According to LAK on r²SCAN geometries, a Ga atom (bonded to 4 O at 1.83 to 1.88 Å) in amorphous InGaZnO$_4$ cooled from the melt at 270 K/ps (non-defective cell, melt-quench realization 3) (remark: such values missed their lab check; a learned potential made the glass) has a quadrupole coupling C_Q of ⁷¹Ga of 14.2 MHz. According to PBEsol on HSE06 geometries, the point defect Cu$_{In}$ in bixbyite diindium trioxide (Ia$\bar{3}$, no. 206) (charge 0, spin 1, on the In site with 6 O at a mean 2.18 Å, about S6 symmetry, nucleus: Cu with 6 O at 2.05 to 2.06 Å, part of the defect and with the most spin) (remark: transition-metal guests' couplings missed their lab check; much of the isotropic part may be the PAW potential's error; the orbital term is left out, and may be large) has an isotropic ⁶³Cu hyperfine coupling a of -184 MHz. At the DFT-PBEsol level, rock-salt GaN co-doped with 25 at.% Zn and 25 at.% Ti (cation basis) (zero pressure, one Ga$_{24}$Zn$_{12}$Ti$_{12}$N$_{48}$ SQS) (remark: not checked against measurements) shows a lattice constant a of 4.253 Å. According to RPBE//rev-vdW-DF2, the (213) surface of Pt2Si (I4/mmm) (outer planes as cut: Si/Pt/Pt/Si at depths of 0.0/0.3/1.0/1.3 Å, axes: 4.0 × 4.0 × 6.0 Å) (remark: not checked against measurements) has a work function of 4.9 eV. In experiments on Pt2Si (I4/mmm), the work function is 5.6 eV (approximate mid-value of reported values). According to BEEF-vdW on rescaled rev-vdW-DF2 geometries, inward diffusion of O at the Rh(110) surface (1.6 O atoms/nm², from its most stable site on the surface to that up to 2.15 Å deep) has an overall barrier (without zero-point energy) of 3.51 eV. According to PBE0-D3(BJ)//ωB97X-D3(BJ), the gas-phase dissociation TaCl4(dmp) → TaCl4 + dmp (dmp: 3-dimethylaminopropyl) (remark: not checked against measurements) has a bond dissociation energy at 0 K of 3.12 eV. According to r²SCAN ΔSCF on r²SCAN+rVV10 geometries, a C atom (in C3H6O2; bonded to 2 O and C, and to Si of the surface) of reacted EtCOOH (inserted into a surface Si-Si bond) on Cl/Si(100)-(2×1) (1 ML, one Cl per dimer atom) (coverage = 0.85/nm2) (remark: other products may be lower) has a core-level C 1s binding energy (from the vacuum level of the adsorbate-free surface, calibrated to one measured line) of 292.42 eV. According to r²SCAN+rVV10, one Ru atom on free-standing graphene with a single C vacancy (where it lands) (remark: this method missed its lab check) has a distance from the sheet's mid-plane of 1.30 Å. According to DFT-r2SCAN, F at the (10$\bar{1}$1)[1$\bar{2}$10] symmetric tilt grain boundary of hcp Ru (lowest-energy site, one solute atom per 0.66 nm²) has a shortest F-Ru distance from the solute of 2.15 Å, a Bader charge of the F solute of -0.71 e and a Voronoi volume of the F solute of 14.0 Å³. At the ωB97M-V//ωB97X-D3(BJ) level, the gas-phase dissociative electron attachment e⁻ + PtOF → PtF⁻ + O (remark: not checked against measurements; a ground state's spin is unsure) shows a thermochemical threshold energy at 0 K of 2.04 eV. According to a collision-limit estimate on r²SCAN-D4//PBE0-D3(BJ) with Lindemann falloff, the gas-phase reaction CuO → Cu + O (remark: not checked against measurements) has a log10 of an upper bound on the rate constant in s⁻¹ (300 °C, in 100 Pa of N2) of -21.8. According to DD-r²SCAN, the point defect Os$_{Hf}$ in baddeleyite-type hafnium(IV) oxide (spin state with total moment 1 μB for defect charge -3 and 0 μB for defect charge -4, metastable form of the defect at charge -3) (remark: one charge is never the lowest (negative U)) has a mass-weighted displacement ΔQ between the charge states (-3/-4) of 2.33 amu^½ Å and a largest displacement of an atom between the charge states (-3/-4) of 0.14 Å. At the rev-vdW-DF2 level, Hf(HN(CH3)2)(N(CH3)2)N adsorbed on Hf/N-terminated HfN(100) (remark: the program warned about an electronic state) shows a net Bader charge on the adsorbate of -0.50 e, a work function change on adsorption (one adsorbate per 1.03 nm²) of -0.70 eV and a highest harmonic wavenumber of the adsorbate of 3142 cm-1. According to r²SCAN+rVV10, polar orthorhombic (Pca21) Hf0.5Zr0.5O2 with Al on 6.25% of the cation sites, Si on 3.12% of the cation sites and compensating vacancies on 1.56% of the O sites (stress-free, one quasi-random Zr15Hf14Al2SiO63 cell, lowest unconstrained path found for polarization reversal in 32 formula units) (remark: not checked against measurements; the polar phase is strongly distorted) has a switching barrier of 19.5 meV per formula unit. According to transition-state theory on r²SCAN+rVV10, (ethylcyclopentadienyl)(pyrrolyl)ruthenium adsorbed on (0001) surface of β-Si$_3$N$_4$ with 6.0 OH and 6.0 NH groups per square nanometre (10 Pa gas pressure, 1.50 nm² cell) (remark: not checked against measurements; the slab has a lower form) has a log10 of the equilibrium fractional coverage by the intact molecule, ignoring reactions (250 °C) of -4.8. At the HSE06 (relaxed in HSE06) level, interstitial H$_2$ in an amorphous In–Ga–Zn oxide with atomic ratio In:Ga:Zn = 3:2:1 (averaged over sites lining the voids) (remark: a learned potential made the glass; not checked against measurements) shows a lowest single-hop barrier (charge 0, from H2 to one H on metal and a hydroxyl) of 0.55 eV and a lowest single-hop barrier (charge 0, H2 moves to another place) of 1.06 eV. At the DFT-r2SCAN level, a Zn atom (bonded to 3 O; to 4 O without the defect; 2.62 Å from the defect) at an O vacancy (charge 0; the missing O was bonded to 2 In and 2 Zn; nearest metals In at 1.7 Å, In at 2.2 Å, Zn at 2.2 Å, Zn at 2.6 Å and In at 3.4 Å) in amorphous In-Ga-Zn oxide (In:Ga:Zn = 4:2:3) (remark: such values missed their lab check; a learned potential made the glass) shows a quadrupole coupling C_Q of ⁶⁷Zn of 54.8 MHz and a field-gradient asymmetry η of 0.34. At the r²SCAN+rVV10 level, 2-atom titanium cluster on the (111) surface of copper (lowest total energy among the structures sampled, no cluster-surface reaction) (remark: this method missed its lab check) shows a binding energy per atom against isolated adatoms (positive if bound) of 0.14 eV, an energy to detach one atom as an isolated adatom of 0.27 eV, an energy per atom relative to the bulk metal of 1.34 eV and a binding energy per atom against free atoms (positive if bound) of 3.54 eV. According to DD-PBE0 on HSE06 geometries, a vacancy of B in BN (F-43m) (charge -1, spin 1, about Cs symmetry) has a net spin on all the B atoms of -0.03 electrons and a net spin on all the N atoms of 2.03 electrons. According to DFT-HSE06, F interstitial in amorphous In-Ga-O (In:Ga = 2:1) (fluoride site at q = -1, F–In bond lengths 2.09, 2.40 and 2.41 Å, E$_F$ at the CBM, referenced to ½F$_2$) (remark: a learned potential made the glass; not checked against measurements; one site in one model; includes a lasting rearrangement of the glass) has a formation energy (charge -1) of -3.03 eV. At the DFT (LDA) level, La,F-codoped polar orthorhombic HfO$_2$ (Pca2₁) with La on 3.12% of cation sites and F on 1.56% of anion sites (zero pressure, one Hf$_{31}$LaO$_{63}$F SQS) (remark: not checked against measurements) shows a Hill bulk modulus of 232 GPa and a Hill shear modulus of 115 GPa. According to transition-state theory with Eckart tunneling on PW6B95-D3(BJ)//ωB97X-D3(BJ), the gas-phase oxygen transfer Pt(CH3)2(cod) + N2O → PtO(CH3)2(cod) + N2 (cod: 1,5-cyclooctadiene) (remark: the same calculation in ωB97M-V missed its lab check on rates) has a log10 of the rate constant in cm³ molecule⁻¹ s⁻¹ (100 °C, high-pressure limit) of -40.9, a log10 of the rate constant in cm³ molecule⁻¹ s⁻¹ (200 °C, high-pressure limit) of -34.9, a log10 of the rate constant in cm³ molecule⁻¹ s⁻¹ (300 °C, high-pressure limit) of -31.0 and a log10 of the rate constant in cm³ molecule⁻¹ s⁻¹ (400 °C, high-pressure limit) of -28.2. According to r²SCAN+rVV10 on rescaled rev-vdW-DF2 geometries, Ta substituting for one Si atom at a depth of 2.7 Å in Si-terminated IrSi(011) (b < a < c setting) (remark: the same calculation in rev-vdW-DF2 missed its lab check on pure metals; a whole plane shifted sideways, so it may depend on the slab's size; reference state: a whole plane shifted sideways, so it may depend on the slab's size) has a segregation energy (from the like site 4.5 Å deep, negative if this site is favored) of -0.42 eV. At the r²SCAN+rVV10 level, a single O adatom on Al(111) shows a distance to the nearest Al atom (at the easiest hop's saddle) of 1.76 Å, a height above the clean surface's outermost atom (at the easiest hop's saddle) of 0.92 Å and a magnitude of its Hirshfeld spin moment (at the easiest hop's saddle) of 0.00 μB.